DFT results

We ran PBE on the (11-20) surface plane of Ga3SbAs2 (space group #156) (4.2 Å film) and found that its calculated smallest direct gap is 1.552 eV.